| Compound | Symmetry | Case | Functional | Remark | Result |
|---|---|---|---|---|---|
| zincblende gallium monoarsenide | F$\bar{4}$3m | Ga–N defect pair (Ga$_{\mathrm{As}}$–N$_{\mathrm{As}}$), charge -1, spin 1/2, about C1 symmetry, nucleus: Ga with 4 Ga at 2.38 to 2.50 Å, part of the defect and with the most spin | r²SCAN on HSE06 geometries | - | net spin on the atom (in its Voronoi cell) 0.228 electrons |
| monoclinic ZrO2 | P21/c | N on O's site next to interstitial F, charge -1, spin 1/2, on the O site with 3 Zr at a mean 2.09 Å, about C1 symmetry, nucleus: Zr with 6 O at 2.08 to 2.32 Å, 1 N at 2.12 Å and 1 F at 2.28 Å, 2.12 Å from the atom with the most spin | DD-PBE0 on HSE06 geometries | this charge is never the stable one | net spin on the atom (in its Voronoi cell) 0.007 electrons |
| m-hafnium(IV) oxide | - | N–Ta defect pair (N$_{\mathrm{O}}$–Ta$_{\mathrm{Hf}}$), charge -1, spin 1/2, on the O site with 4 Hf at a mean 2.20 Å, about C1 symmetry, nucleus: Hf with 7 O at 2.05 to 2.24 Å, 3.44 Å from the atom with the most spin | PBEsol on HSE06 geometries | - | net spin on the atom (in its Voronoi cell) 0.018 electrons |
| magnesium monoxide | Fm$\bar{3}$m | vanadium on the Mg site, charge +1, spin 1, about D4h symmetry, nucleus: V with 6 O at 2.02 to 2.08 Å, part of the defect and with the most spin | DD-PBE0 on HSE06 geometries | - | net spin on the atom (in its Voronoi cell) 1.860 electrons |
| hafnium zirconate | Pc | Y on the Hf site (Y$_{\mathrm{Hf}}$), polar orthorhombic phase, Hf and Zr in alternate (001) planes, charge 0, spin 1/2, about C1 symmetry, nucleus: Hf with 7 O at 2.09 to 2.21 Å, 2.13 Å from the atom with the most spin | DD-PBE0 on HSE06 geometries | a lower, rearranged state exists; the defect's images may have set the spin's place | net spin on the atom (in its Voronoi cell) -0.009 electrons |
| 4H-carborundum | - | F–Ga defect pair (F$_{\mathrm{C}}$–Ga$_{\mathrm{Si}}$), 4H polytype, charge +1, spin 1/2, on the hexagonal site of Si and the quasi-cubic site of C, about C1 symmetry, nucleus: Si with 4 C at 1.87 to 1.90 Å, 2.92 Å from the atom with the most spin | r²SCAN on HSE06 geometries | this charge is never the stable one | net spin on the atom (in its Voronoi cell) 0.022 electrons |
| alpha-quartz SiO2 | P3221 | S on O's site next to a vacancy of O, charge -1, spin 1/2, about C1 symmetry, nucleus: Si with 3 O at 1.66 to 1.68 Å and 1 Si at 2.37 Å, 2.37 Å from the atom with the most spin | PBEsol on HSE06 geometries | a lower, rearranged state exists | net spin on the atom (in its Voronoi cell) 0.303 electrons |
| diamond-cubic Ge | Fd-3m | interstitial vanadium (V, which isn't a vacancy), at the measured lattice, charge +1, spin 2, about Td symmetry, nucleus: Ge with 4 Ge at 2.43 to 2.45 Å, 5.01 Å from the atom with the most spin, mean of 4 alike | r²SCAN on HSE06 geometries | a mean over unlike nuclei or directions | net spin on the atom (in its Voronoi cell) 0.007 electrons |
| diamond cubic elemental silicon | - | Bi–Si defect pair (Bi$_{\mathrm{Si}}$–Si$_{\mathrm{i}}$), charge 0, spin 1/2, about Cs symmetry, nucleus: Si with 4 Si at 2.33 to 2.41 Å, 3.22 Å from the atom with the most spin, mean of 2 alike | HSE06 | - | net spin on the atom (in its Voronoi cell) 0.019 electrons; net s spin on the atom (in its PAW sphere) 0.002 electrons; net d spin on the atom (in its PAW sphere) 0.003 electrons |
| zincblende gallium monophosphide | F$\bar{4}$3m | Mg–vacancy defect pair (Mg$_{\mathrm{Ga}}$–Vac$_{\mathrm{P}}$), charge -3, spin 1/2, about Cs symmetry, nucleus: Ga with 3 P at 2.42 to 2.51 Å and 1 Mg at 2.95 Å, with the most spin, mean of 2 alike | DD-PBE0 on HSE06 geometries | - | net spin on the atom (in its Voronoi cell) 0.196 electrons |
| HfSiO4 | I41/amd | Sb on Hf's site, charge -2, spin 1/2, about D2d symmetry, nucleus: Hf with 8 O at 2.03 to 2.39 Å, 3.64 Å from the atom with the most spin, mean of 4 alike | HSE06 | this charge is never the stable one | net spin on the atom (in its Voronoi cell) 0.014 electrons; net d spin on the atom (in its PAW sphere) 0.015 electrons |
| β-gallium sesquioxide | - | Ta on the Ga site (Ta$_{\mathrm{Ga}}$), charge +1, spin 1/2, on the Ga site with 6 O at a mean 2.00 Å, about Cs symmetry, nucleus: Ta with 6 O at 1.97 to 2.14 Å, part of the defect and with the most spin | DD-PBE0 on HSE06 geometries | sensitive to the k-mesh | net spin on the atom (in its Voronoi cell) 0.726 electrons |